Calculated properties

r2SCAN on r2SCAN+rVV10 geometries run on amorphous Si₅₂N₅₆H₁₆ (a model of Si-rich SiN:H at 13 at.% H concentration), reaction Si-N + HCl → Si-Cl + H-N of one molecule with one Si-N bond, 3 typical bonds, averaged (remark: barely checked against measurements; the glass is a bond-switching model; probably about 0.2 eV too low, to judge by coupled cluster on molecules; many such bonds gave no path; at some sites the attacked bond doesn't fully break; at some sites a higher saddle may lie on the way) finished: reaction barrier measured from the free molecule and the empty glass = 2.14 eV, activation energy relative to the molecule's lowest-energy state next to the bond = 1.58 eV
HSE06 on r2SCAN geometries run on InGaZnO₄ with an amorphous structure, Ga atom (bonded to 4 O; 2.45 Å from the defect) at interstitial H (charge +1; as a hydroxyl; nearest metals Ga at 2.5 Å, Ga at 2.5 Å, In at 2.8 Å, In at 2.8 Å and Ga at 3.2 Å) (remark: such values missed their lab check; a learned potential made the glass; includes a lasting rearrangement of the glass) finished: ⁷¹Ga quadrupolar coupling constant C_Q = -26.2 MHz
HSE06 hybrid DFT run on alpha-Al2O3 (R-3c), Ni on Al's site, charge -2, spin 1/2, about C1 symmetry, nucleus: O with 3 Al at 1.79 to 1.88 Å and 1 Ni at 1.97 Å, 1.97 Å from the atom with the most spin finished: l = 1 component of the spin population in the atom's PAW sphere = 0.013 electrons
HSE06 on r2SCAN geometries run on amorphous phase of In-Ga-Zn-O with 2:3:1 cation stoichiometry, O atom (bonded to 2 In and 1 Ga; 3.58 Å from the defect) at interstitial H (charge +1; as a hydroxyl; nearest metals Zn at 2.3 Å, Zn at 2.4 Å, Ga at 2.4 Å, Ga at 2.5 Å and In at 3.0 Å) (remark: such values missed their lab check; a learned potential made the glass) finished: ¹⁷O quadrupolar coupling constant C_Q = 5.64 MHz
r2SCAN meta-GGA run on amorphous phase of In-Ga-Zn-O with 4:1:1 cation stoichiometry, Zn atom (bonded to 5 O; 3.50 Å from the defect) at an O vacancy holding one H (charge -1; as H on metal; the missing O was bonded to 3 In; nearest metals In at 1.4 Å, In at 2.2 Å, In at 2.6 Å, In at 3.6 Å and Ga at 3.8 Å) (remark: not checked against measurements; a learned potential made the glass; metals trap two of the electrons, and in HSE06 such forms are almost never as stable as charge +1; includes a lasting rearrangement of the glass; without the cell's charged background, about 0.2 eV higher per unit of positive charge; with the core hole its sign may differ) finished: Zn 1s binding energy shift in the initial-state approximation, relative to the Zn mean in the pristine film = -0.42 eV, Zn 1s binding energy shift in the initial-state approximation, relative to the same atom without the defect = -0.30 eV
r2SCAN meta-GGA run on monoclinic hafnium dioxide, substitutional Be impurity at the Hf site (BeHf), defect charge of 0 (remark: metastable, as the same atoms form a lower defect) finished: net Bader charge of one hafnium atom located 3.2 Å from the centre of the defect = 2.65 e, mean Bader charge per atom for 3 O atoms lying 3.4 Å from the defect center = -1.30 e, net Bader charge of one hafnium atom located 3.5 Å from the centre of the defect = 2.65 e, mean Bader charge per atom for 2 Hf atoms lying 3.6 Å from the defect center = 2.65 e, net Bader charge of one oxygen atom located 4.2 Å from the centre of the defect = -1.34 e, mean Bader charge per atom for 2 O atoms lying 5.8 Å from the defect center = -1.32 e
HSE06 ΔSCF on r2SCAN geometries run on bixbyite In2O3 (Ia-3), Mg on In's site next to W on In's site, charge +2, on the In site with 6 O at 2.18 Å and the In site with 6 O at 2.13 to 2.23 Å, atom: W with 6 O at 1.85 to 2.11 Å, part of the defect (remark: such values missed their lab check, which had only other elements) finished: ΔEB(W 4f) relative to W_In (q = +3) = -0.41 eV
harmonic transition-state theory on RPBE//rev-vdW-DF2 run on dissociation of SiCl₄* into SiCl₃* and Cl* on the Si-terminated NbSi₂(101̄2) surface precovered with 13.7 Si atoms/nm², surface cell area 1.53 nm² (remark: the layer has a lower arrangement that the search missed; may be too fast, as any rise to the separated fragments isn't counted; the reactant is unbound in this method, so this means little) finished: base-10 logarithm of the forward reaction rate constant in s⁻¹ at 200 °C = 6.2, base-10 logarithm of the forward reaction rate constant in s⁻¹ at 300 °C = 7.2, base-10 logarithm of the forward reaction rate constant in s⁻¹ at 400 °C = 7.9
HSE06 hybrid DFT run on β-carborundum, substitutional Mn impurity at the Si site (MnSi), polytype 3C, defect charge -1, total spin 2, point group close to Cs finished: total spin population on the C atoms = -0.07 electrons, total spin population on the Mn atoms = 3.82 electrons, total spin population on the Si atoms = 0.25 electrons
ωB97X-D3(BJ) run on gaseous ZrH(iPr)3⁻, doublet, rearranged, anion of: hydridotriisopropylzirconium finished: shortest zirconium–hydrogen distance = 1.981 angstrom, shortest zirconium–carbon distance = 2.283 angstrom
optB88-vdW on rev-vdW-DF2 geometries run on OH-terminated α-quartz SiO₂(0001) with 9.7 geminal OH groups per nm², ordered monolayer of the aminosilane C10H12F5NSi (O-H* + R-SiMe2(NMe2) → O-SiMe2R* + HNMe2, R = pentafluorophenyl) (remark: this kind of calculation missed its lab check; at one density or more, includes a rearrangement of the surface) finished: grafting density σ with minimum energy per molecule (σ = 1.95, 2.44 or 3.25) = 1.95 molecules/nm²
ωB97M-V/C-PCM//B3LYP-D4 run on the aqueous oxidation of the Ga-Sb bond of Ga(OH)2(H2O)-SbH2 (a cluster model of GaSb) by Br2, 3 further explicit waters, etchant at 1 mol/L, multistep oxidation (remark: this method missed its lab check; includes the metal's uptake of water; the metal may hold too few waters) finished: Gibbs energy of I1 relative to the free reactants, with the bond whole and no new non-water group on the metal once the oxidant has split, at 25 °C = -150.7 kJ/mol, Gibbs energy of intermediate II relative to the separated reactants, post-oxidant-cleavage, bond intact, no new non-water group on the metal, 25 °C = -190.5 kJ/mol, G(product complex) − G(separated reactants) at 25 °C = -268.9 kJ/mol
HSE06 on r2SCAN geometries run on Mg-doped AlSb (F-43m, 5.4×10²⁰ cm⁻³, 3.12% of Al sites substituted), ordered neutral dopants, r2SCAN+rVV10 lattice parameters of the pristine host, spin-orbit coupling neglected (remark: not checked against measurements) finished: energy of the L valley above the CBM (undoped) = 0.191 eV, doping-induced shift of the L valley relative to the conduction band edge = 0.019 eV, undoped-host Γ-valley offset EΓ − Ec = 0.527 eV, Gamma-valley energy shift with respect to the CB edge due to doping = 0.052 eV
HSE06 hybrid DFT run on elemental silicon (Si), Se-vacancy complex (SeSi–VSi), ground-state structure at each charge state q finished: ΔEf (q = +1, EF = E_VBM) at a hydrostatic volume change ΔV/V0 = -1.5% = -118 meV, ΔEf (q = +1, EF = E_VBM) at a hydrostatic volume change ΔV/V0 = +1.5% = 92 meV, formation energy relative to the unstrained crystal at -2% biaxial strain in the (001) plane, most stable orientation, defect charge +1, Fermi energy at the valence band edge = -386 meV, formation energy relative to the unstrained crystal at +2% biaxial strain in the (001) plane, most stable orientation, defect charge +1, Fermi energy at the valence band edge = 175 meV, change in defect formation energy at -1% strain under uniaxial stress along [110] for charge state +1, most favorable orientation, Fermi level at the VBM = -140 meV, change in defect formation energy at +1% strain under uniaxial stress along [110] for charge state +1, most favorable orientation, Fermi level at the VBM = 11 meV
optB88-vdW//rev-vdW-DF2 run on reaction Ni(iPr-dad)2(g) + 2 SiH3CH3(g) → NiSi2(s) + 2 iPr-dad(g) + C2H2(g) + 5 H2(g), iPr-dad: 1,4-diisopropyl-1,4-diazabutadiene (remark: this method missed its lab check, putting depositions too far uphill) finished: electronic energy change of the reaction, ΔE = 3.79 eV, Gibbs free energy change at 200 °C for gaseous reactants and products each at 1 bar = 0.00 eV, Gibbs free energy change at 300 °C for gaseous reactants and products each at 1 bar = -0.66 eV, Gibbs free energy change at 400 °C for gaseous reactants and products each at 1 bar = -1.33 eV
r2SCAN+rVV10//rev-vdW-DF2 run on the reaction MoI* → Mo* + I* on Mo/Si-terminated tetragonal MoSi2(110) (remark: this method puts whole depositions too far uphill) finished: surface reaction energy ΔE, each adsorbate in its own cell = 0.72 eV
r2SCAN+rVV10//rev-vdW-DF2 run on reaction Al(N(CH₃)₂)3* → Al(N(CH₃)₂)2* + N(CH₃)₂* on Al/Ni-terminated NiAl(110) precovered with 3.7 PF₃ per nm², surface cell area 1.64 nm² (remark: the same calculation in rev-vdW-DF2 missed its lab check on clean surfaces' barriers; the layer rearranges into a higher form than its reference, and a lower one may exist) finished: reaction barrier measured from the adsorbed reactant = 0.92 eV
PBEsol on r2SCAN+rVV10 geometries run on unsupported (001) nanosheet comprising 6 cationic layers of orthorhombic Pca21-ZrO₂, c-axis polar slab, 1×2 periodicity, 2 × (OH⁻ on the positive, H⁺ on the negative face), 1 La_Zr and 1 F_O per 53 Å² cell, dopants in the top cation layer of the P+ surface (remark: the same calculation in r2SCAN+rVV10 missed its lab check; includes a rearrangement of a face with the dopants in the middle) finished: energy of segregation from the slab's innermost layers (negative when energetically favourable) = -1.026 eV per La
r2SCAN+rVV10//rev-vdW-DF2 run on the reaction Mo(CH2CHCHCH2)3* + O* → Mo(CH2CHCHCH2)2(CH2CHCCH2)* + OH* on Mo(110) precovered with 9.1 O per nm², 1.75 nm² cell (remark: the same calculation in rev-vdW-DF2 missed its lab check on clean surfaces' barriers; the clean surface's cell may differ in width) finished: change in apparent activation energy relative to the clean surface, both measured from the gas phase = 3.86 eV
r2SCAN-D4//ωB97X-D3(BJ) run on the gas-phase dissociative ionization e⁻ + TiCl4(py) → TiCl3(py) + Cl⁺ + 2 e⁻, py: pyridine (remark: not checked against measurements) finished: thermodynamic energy threshold E_thr at 0 K = 16.47 eV
PBEsol ΔSCF on r2SCAN+rVV10 geometries run on clean Ti(0001), C atom (in C4H10NSi; bonded to 2 H and Si, and to 2 Ti of the surface) of reacted SiMe2(NMe2)2 (split into C4H10NSi (on Ti), 2 × H (on Ti) and C2H6N (on Ti)), coverage = 0.84/nm2 (remark: not checked against measurements; other products may be lower) finished: work-function-corrected C 1s BE shift (adsorbate-free surface Φ added) relative to C bonded to 3 H and Si in gas-phase Me2Si(NMe2)2 = -1.28 eV
LAK on r2SCAN geometries run on Ga-Zn-O in the amorphous phase (Ga:Zn at. ratio 1:1), O atom (of those within 4 Å) whose 1s level changes most at an O vacancy holding one H (charge +1) (remark: such values missed their lab check; a learned potential made the glass; some sites include a lasting rearrangement of the glass) finished: magnitude of the ¹⁷O quadrupole coupling constant C_Q (e²qQ/h), mean of 4 sites bonded to 3 Ga = 4.78 MHz, ¹⁷O C_Q magnitude (mean of the 4 sites with 1 Ga and 2 Zn neighbors) = 4.67 MHz
DFT (PBEsol) run on Pd at the Ir/TiN coincidence phase boundary with (111) planes facing each other and Ti-terminated TiN, 1.02 nm² of interface per solute atom, surface cell ratio 16:13, relative rotation 13.9°, residual TiN strain 0.8% / 0.8% (remark: the same calculation in r2SCAN missed its lab check; an idealized interface, with no sites tried inside the TiN; the conductor would break within itself first) finished: Rice-Wang change in work of separation per solute atom, solute on the Ir fracture surface (negative if embrittling) = -0.25 eV
RPBE run on tungsten at the coincidence-lattice interface between Ir(111) and the N-terminated (0001̄) face of wurtzite-structure AlN, 0.77 nm² of interface per solute atom, surface cell ratio 4:3, relative rotation 30°, residual AlN strain 1% / 1% (remark: not checked against measurements; an idealized interface, with no sites tried inside the AlN) finished: energy change on moving the solute from a substitutional site in bulk Ir to the most stable segregation site = -0.10 eV